DFT results

With r2SCAN, from the optical spectrum, we obtain for NbMn2 Laves phase an intraband plasma frequency of 1.97 eV. With at 0 K, r2SCAN, we obtain for Ag2 Si1 Te4 Zn1 (I-4, #82) a max. clamped EO coefficient rij of 6.87 pm/V, a maximum clamped n³r/ε (ε along the applied field) of 17.02 pm/V and a clamped (n³r)_max of 192.2 pm/V. With r2SCAN+rVV10, we obtain for Ce1 Cu1 Rb1 Se3 (Cmcm, #63) a net magnetization of 0.00 μ_B/atom. With r2SCAN, we obtain for the (131) Cl1 Ge2 La3 surface (C2/m, #12) a work function φ of 3.26 eV. With r2SCAN, we obtain for platinum manganese (MnPt) (P4/mmm, #123) a √⟨v_F²⟩ of 6.81 10⁵ m/s, an intraband plasma frequency for a-axis polarisation of 2.64 eV, an unscreened plasma frequency along b of 2.64 eV and an ωp (E ∥ c) of 2.60 eV. With r2SCAN, we obtain for the (001) surface plane of manganese bismuth selenide (Bi2MnSe4) (C2/m, #12) a surface formation energy of 0.15 J m⁻². Calculations on B11 Ta8 (Imm2, #44) with r2SCAN yield a net magnetization of 0.00 μ_B/atom. With PBEsol, we obtain for Ga1 O1 Ti3 (Pm-3m, #221) (remark: the magnetic order is undecided) a maximum local magnetic moment of 0.20 μ_B, a μ_0M_s of 0.19 T, a magnitude of the spin polarization at the Fermi level of 19 % and an energy by which FM order is favored over the best competing order of 3 meV per magnetic atom. Calculations on Al(IO3)3 (P63) with r2SCAN yield a low-frequency dielectric constant of 7.7. With r2SCAN, we obtain for S4 Se1 Zn5 (I-4m2, #119) a BTE-calculated LTC along the a axis at 300 K using r2SCAN of 19.56 W m⁻¹ K⁻¹, a component of the lattice thermal conductivity tensor along b at 300 K (DFT-r2SCAN, BTE) of 19.56 W m⁻¹ K⁻¹, a c-axis lattice thermal conductivity at 300 K from the Boltzmann transport equation with r2SCAN of 14.89 W m⁻¹ K⁻¹, a Λ50 at 300 K (phonon BTE, r2SCAN) of 219.4 nm, a Tr(κL)/3 of the isotopically pure material at 300 K (BTE, r2SCAN functional) of 18.89 W m⁻¹ K⁻¹ and a fractional four-phonon contribution to the inverse lifetime of heat-carrying phonons at 300 K from Boltzmann transport theory at the r2SCAN level of 15.0 %. With r2SCAN, we obtain for the (010) B1 Ir1 Pd1 surface (Fdd2, #43) a work function φ of 5.29 eV. With r2SCAN, we obtain for the (201) In1 Ni2 Y2 surface (P4/mbm, #127) (no spin) a surface formation energy of 1.19 J m⁻². With r2SCAN+U, we obtain for Li3 Mn3 O10 Ti2 (P-1, #2) a shear modulus of 54 GPa and a Young modulus of 134 GPa. Calculations on Au3 Pt2 Y1 (Imm2, #44) with r2SCAN yield a net magnetization of 0.00 μ_B/atom. Calculations on Al16 Pd3 Y4 (P4/mmm, #123) with PBEsol yield a volume per atom of 18.1 Å^3/atom. With r2SCAN+DMFT at 600 K with a fixed double counting, paramagnetic, with an assumed rate for phonons, we obtain for Co1 Ga1 Mn2 (Imm2, #44) an electrical resistivity at 600 K from dynamical mean-field theory of 173 uOhm cm and a S (DMFT, 600 K) of -4.4 uV/K.